First-principles data

orthorhombic Hf₃MoC₄ (hafnium molybdenum carbide) (Pmmm) | PET-OMat-S (machine-learned potential) | formation energy -0.7 eV atom⁻¹
orthorhombic Mg₂CuZnO₄ (magnesium copper zinc oxide) (Pmm2) | rVV10 | average volume per atom 11 Å^3/atom
orthorhombic SrAu₂GeSn (Imm2) | r2SCAN+rVV10 | density of states within about 0.2 eV of the Fermi energy 0.268 states/eV per atom
MgRuGa (Pmmm), +2.4% biaxial strain in the (100) plane, other dimensions held | HISS (remark: without LO-TO splitting) | top zone-centre optical mode 278 cm⁻¹
tetragonal Rb₂CdF₄ (rubidium cadmium fluoride) (I4/mmm) | PBEsol | average electron effective mass 0.51 m₀
rhombohedral AlB₄P₃As₂ (R3m), at 3 GPa | r2SCAN | lowest zone-centre optic mode frequency (negative when imaginary) 90.83 cm⁻¹
monoclinic Ra₂AsPH₂ (Pm) | PBEsol+SOC (remark: doubtful: it includes the strain energy of another functional's geometry) | mixing energy relative to RaAsH and RaPH in the R3m structure 2.568 meV per atom
hexagonal intermetallic MnAu₅ (P6̄2m), at 3 GPa | PBEsol+DMFT | max. long-lived d moment (PM state) 3.909 Bohr magnetons | instantaneous d-shell moment (maximum over sites) 3.987 Bohr magnetons